First-principles data

## CsCeS2 [R-3m]
r2SCAN+rVV10 results
Cs c-axis RMS displacement at 298 K: 0.117 angstrom
square root of the mean-square displacement (MSD) of Cs along an axis normal to c at 298 K: 0.142 angstrom
Ce c-axis RMS displacement at 298 K: 0.101 angstrom
square root of the mean-square displacement (MSD) of Ce along an axis normal to c at 298 K: 0.081 angstrom
S c-axis RMS displacement at 298 K: 0.103 angstrom
square root of the mean-square displacement (MSD) of S along an axis normal to c at 298 K: 0.098 angstrom

## ZnVO3 [P-1]
r2SCAN+U results
O rms displacement from equilibrium along a, ⟨u_a²⟩^(1/2), at 298 K: 0.077 angstrom
rms displacement of O along the b axis at 298 K: 0.080 angstrom
O c-axis RMS displacement at 298 K: 0.079 angstrom

## K2NaGaAs2 [Ibam]
r2SCAN+rVV10 results
K rms displacement from equilibrium along a, ⟨u_a²⟩^(1/2), at 298 K: 0.152 angstrom
rms displacement of K along the b axis at 298 K: 0.144 angstrom
K c-axis RMS displacement at 298 K: 0.160 angstrom
Na rms displacement from equilibrium along a, ⟨u_a²⟩^(1/2), at 298 K: 0.124 angstrom
rms displacement of Na along the b axis at 298 K: 0.153 angstrom
Na c-axis RMS displacement at 298 K: 0.124 angstrom

## PbCdOCl2 [P21/c]
r²SCAN results
Pb rms displacement from equilibrium along a, ⟨u_a²⟩^(1/2), at 298 K: 0.139 angstrom
rms displacement of Pb along the b axis at 298 K: 0.131 angstrom
Pb c-axis RMS displacement at 298 K: 0.125 angstrom
Cd rms displacement from equilibrium along a, ⟨u_a²⟩^(1/2), at 298 K: 0.129 angstrom
rms displacement of Cd along the b axis at 298 K: 0.137 angstrom
Cd c-axis RMS displacement at 298 K: 0.122 angstrom

## Na2Li3FeO4 [Pnnm]
r2SCAN+U results
Fe rms displacement from equilibrium along a, ⟨u_a²⟩^(1/2), at 298 K: 0.072 angstrom
rms displacement of Fe along the b axis at 298 K: 0.075 angstrom
Fe c-axis RMS displacement at 298 K: 0.070 angstrom
O rms displacement from equilibrium along a, ⟨u_a²⟩^(1/2), at 298 K: 0.084 angstrom
rms displacement of O along the b axis at 298 K: 0.099 angstrom
O c-axis RMS displacement at 298 K: 0.092 angstrom

## Na2LiIrO4 [P2/m]
r²SCAN results
Na rms displacement from equilibrium along a, ⟨u_a²⟩^(1/2), at 298 K: 0.099 angstrom
rms displacement of Na along the b axis at 298 K: 0.095 angstrom
Na c-axis RMS displacement at 298 K: 0.094 angstrom
Li rms displacement from equilibrium along a, ⟨u_a²⟩^(1/2), at 298 K: 0.107 angstrom
rms displacement of Li along the b axis at 298 K: 0.137 angstrom
Li c-axis RMS displacement at 298 K: 0.112 angstrom

## GeSiTe3 [P-31m]
r2SCAN+rVV10 results
Ge c-axis RMS displacement at 298 K: 0.164 angstrom
square root of the mean-square displacement (MSD) of Ge along an axis normal to c at 298 K: 0.118 angstrom
Si c-axis RMS displacement at 298 K: 0.133 angstrom
square root of the mean-square displacement (MSD) of Si along an axis normal to c at 298 K: 0.105 angstrom
Te c-axis RMS displacement at 298 K: 0.133 angstrom
square root of the mean-square displacement (MSD) of Te along an axis normal to c at 298 K: 0.113 angstrom

## GaSi3C3N [Pm]
r²SCAN results
C rms displacement from equilibrium along a, ⟨u_a²⟩^(1/2), at 298 K: 0.055 angstrom
rms displacement of C along the b axis at 298 K: 0.054 angstrom
C c-axis RMS displacement at 298 K: 0.055 angstrom
N rms displacement from equilibrium along a, ⟨u_a²⟩^(1/2), at 298 K: 0.054 angstrom
rms displacement of N along the b axis at 298 K: 0.058 angstrom
N c-axis RMS displacement at 298 K: 0.054 angstrom

## Cs2LiAsO4 [Cmc21]
r²SCAN results
As rms displacement from equilibrium along a, ⟨u_a²⟩^(1/2), at 298 K: 0.092 angstrom
rms displacement of As along the b axis at 298 K: 0.118 angstrom
As c-axis RMS displacement at 298 K: 0.104 angstrom
O rms displacement from equilibrium along a, ⟨u_a²⟩^(1/2), at 298 K: 0.127 angstrom
rms displacement of O along the b axis at 298 K: 0.153 angstrom
O c-axis RMS displacement at 298 K: 0.134 angstrom

## rhombohedral lanthanum oxyfluoride
r²SCAN results
La c-axis RMS displacement at 298 K: 0.068 angstrom
square root of the mean-square displacement (MSD) of La along an axis normal to c at 298 K: 0.067 angstrom
O c-axis RMS displacement at 298 K: 0.084 angstrom
square root of the mean-square displacement (MSD) of O along an axis normal to c at 298 K: 0.082 angstrom
F c-axis RMS displacement at 298 K: 0.093 angstrom
square root of the mean-square displacement (MSD) of F along an axis normal to c at 298 K: 0.096 angstrom

## KMnP [P4/nmm]
r²SCAN results
K c-axis RMS displacement at 298 K: 0.126 angstrom
square root of the mean-square displacement (MSD) of K along an axis normal to c at 298 K: 0.124 angstrom
Mn c-axis RMS displacement at 298 K: 0.107 angstrom
square root of the mean-square displacement (MSD) of Mn along an axis normal to c at 298 K: 0.089 angstrom
P c-axis RMS displacement at 298 K: 0.107 angstrom
square root of the mean-square displacement (MSD) of P along an axis normal to c at 298 K: 0.090 angstrom

## AlPoBr [P21/c]
r2SCAN+rVV10 results
Br rms displacement from equilibrium along a, ⟨u_a²⟩^(1/2), at 298 K: 0.183 angstrom
rms displacement of Br along the b axis at 298 K: 0.164 angstrom
Br c-axis RMS displacement at 298 K: 0.202 angstrom

## Na5Zr2F13 [C2/m]
r²SCAN results
Na rms displacement from equilibrium along a, ⟨u_a²⟩^(1/2), at 298 K: 0.125 angstrom
rms displacement of Na along the b axis at 298 K: 0.121 angstrom
Na c-axis RMS displacement at 298 K: 0.133 angstrom
Zr rms displacement from equilibrium along a, ⟨u_a²⟩^(1/2), at 298 K: 0.086 angstrom
rms displacement of Zr along the b axis at 298 K: 0.094 angstrom
Zr c-axis RMS displacement at 298 K: 0.080 angstrom

## K3Gd(BH4)6 [P21/c]
r²SCAN results
B rms displacement from equilibrium along a, ⟨u_a²⟩^(1/2), at 298 K: 0.184 angstrom
rms displacement of B along the b axis at 298 K: 0.174 angstrom
B c-axis RMS displacement at 298 K: 0.184 angstrom
H rms displacement from equilibrium along a, ⟨u_a²⟩^(1/2), at 298 K: 0.263 angstrom
rms displacement of H along the b axis at 298 K: 0.252 angstrom
H c-axis RMS displacement at 298 K: 0.263 angstrom

## ZnScCrO4 [Imma]
r2SCAN+U results
Zn rms displacement from equilibrium along a, ⟨u_a²⟩^(1/2), at 298 K: 0.069 angstrom
rms displacement of Zn along the b axis at 298 K: 0.078 angstrom
Zn c-axis RMS displacement at 298 K: 0.072 angstrom
Sc rms displacement from equilibrium along a, ⟨u_a²⟩^(1/2), at 298 K: 0.071 angstrom
rms displacement of Sc along the b axis at 298 K: 0.059 angstrom
Sc c-axis RMS displacement at 298 K: 0.067 angstrom

## ZrCuGeAs [P4/nmm]
r²SCAN results
Zr c-axis RMS displacement at 298 K: 0.064 angstrom
square root of the mean-square displacement (MSD) of Zr along an axis normal to c at 298 K: 0.063 angstrom
Cu c-axis RMS displacement at 298 K: 0.091 angstrom
square root of the mean-square displacement (MSD) of Cu along an axis normal to c at 298 K: 0.094 angstrom
Ge c-axis RMS displacement at 298 K: 0.070 angstrom
square root of the mean-square displacement (MSD) of Ge along an axis normal to c at 298 K: 0.069 angstrom